Crystal, Space group, System, Method, Remark, Result
SrAuZn2Ga, I4mm, -, LDA, -, density of states within about 0.2 eV of the Fermi energy 0.499 states/eV per atom
InGaAl2N3As, Pm, -, r2SCAN, -, density 5.160 g cm⁻³; ⟨dNN⟩ 2.040 angstrom; lattice parameter along the a axis 5.639 angstrom; b lattice parameter 3.341 angstrom; c 6.077 angstrom; lattice angle β of the conventional cell 92.41 deg
RbLi2InBr4Cl2, P-1, -, PBEsol, doubtful, harmonic average of the effective mass of holes over crystal directions 1.714 m_0
orthorhombic CsHg2InSe4, "I222, no. 23", -, LDA, -, formation energy per atom -0.57 eV atom⁻¹
monoclinic ordered Si0.5Sn0.25Ge0.25, "Cc, no. 9", -, r²SCAN+rVV10, -, V/N 23.8 Å^3/atom
tetragonal InGa6Sb7, "I-4m2, no. 119", -, r2SCAN, -, density 5.529 g cm⁻³; ⟨dNN⟩ 2.673 angstrom; lattice parameter along the a axis 4.389 angstrom; c 43.20 angstrom; mean distance d_avg of the 4 nearest atoms from the Sb site 2.683 angstrom
rhombohedral YZn3InO6, "R3m, no. 160", -, SevenNet-l3i5+D3(BJ) (machine-learned potential), -, Hill shear modulus 39.91 GPa; polycrystalline Young's modulus (Hill) 107.9 GPa; elastic modulus C11 194.5 GPa; elastic modulus C12 124.5 GPa; elastic modulus C13 72.37 GPa; elastic modulus C33 175.4 GPa
cubic rhenium trioxide, -, pressurized to 6 GPa, HSEsol, -, min. optical phonon freq. at Γ (imag. as negative) 395.1 1/cm
monoclinic PbSi5, "C2/m, no. 12", +2.4% (001) biaxial strain, PBEsol, -, V/N 23.5 Å^3/atom
rhombohedral AgRhS2, "R3m, no. 160", -, SCAN, -, V/N 18.0 Å^3/atom
pyrochlore Lu2Hf2O7, Fd-3m, -, r2SCAN, -, V/N 12.6 Å^3/atom
TiAuGa, F-43m, -, TASK, -, harmonic average of the effective mass of holes over crystal directions 0.811 m_0
rhombohedral V2AuC, "R3m, no. 160", -, HSE06, -, density of states within about 0.2 eV of the Fermi energy 0.434 states/eV per atom; mean Fermi speed 4.330 10⁵ m/s
V4Mo, R-3m, at 4 GPa, AM05, -, V/N 13.3 Å^3/atom
rhombohedral CoNi2Ag, "R-3m, no. 166", -, EAM (force field), without LO-TO splitting, top zone-centre optical mode 282 1/cm
tetragonal Na2CuSbS4, "I-42m, no. 121", -, r2SCAN, -, formation energy per atom -0.67 eV atom⁻¹
cubic Ta2WTi, "F-43m, no. 216", -, EAM (force field), -, longitudinal sound velocity vl (polycrystalline) 4.512 km s⁻¹; polycrystalline transverse sound velocity 2.326 km s⁻¹; Debye temperature from elastic constants 300.3 K
rhombohedral ScNaSSe, "R3m, no. 160", -, r2SCAN, -, density 3.099 g cm⁻³; ⟨dNN⟩ 2.646 angstrom; lattice parameter along the a axis 3.873 angstrom; c 22.15 angstrom; mean distance d_avg of the 4 nearest atoms from the Na site 2.823 angstrom
PtNi4, I4/m, -, r2SCAN, without LO-TO splitting, top zone-centre optical mode 255 1/cm
tetragonal IrNiSi4, "P4/mmm, no. 123", -, AM05, -, calculated energy gap 0.00 eV
hexagonal Zr3PdPtNiAl3, "P-6, no. 174", -, HSEsol+SOC, -, calculated energy gap 0.00 eV
tetragonal Ti2N2O, "I4/mmm, no. 139", -, LDA, doubtful, harmonic average of the effective mass of holes over crystal directions 0.500 m_0
monoclinic Ga2SSeTe, "Cm, no. 8", -, PBEsol, doubtful, static relative permittivity 12.6
monoclinic ordered Ba0.5Sr1.5Pd2Ag, "C2, no. 5", -, GAM, -, V/N 28.0 Å^3/atom